r2SCAN+rVV10 with HSE06 band edges run on film of Fm-3m Al(111) on P-3m1 MgBe2N2(0001), coincidence cell 3 (remark: this method failed a lab check: a barrier's change between two metals on one substrate) finished: electron barrier height = 2.54 eV, hole barrier height = 2.88 eV
r2SCAN+rVV10 with HSE06 band edges run on film of P2_1/m NbSe3(001) on F-43m AlSb(110) (remark: this method failed a lab check: a barrier's change between two metals on one substrate) finished: electron barrier height = 0.934 eV, hole barrier height = 0.620 eV